DFT results

crystal	symmetry	system	method	remark	gap between the layers (at 0% shear strain) [Å]	gap between the layers (at 1.4% shear strain) [Å]	gap between the layers (at 3.5% shear strain) [Å]	gap between the layers (at 7% shear strain) [Å]	gap between the layers (at 10.5% shear strain) [Å]	gap between the layers (at 12.2% shear strain) [Å]
zirconium disulfide	#164	1T polytype, in shear on (0001) along [-1100], other stresses relaxed	r2SCAN+rVV10	the indices depend on the axes' setting, which may be turned 180° about c from the usual one	2.973	2.975	2.989	3.035	3.107	3.149